DFT results

Calculations on Fe3PdF8 (P1, #1) with r²SCAN yield a net magnetic moment μ of 0.00 μ_B/atom.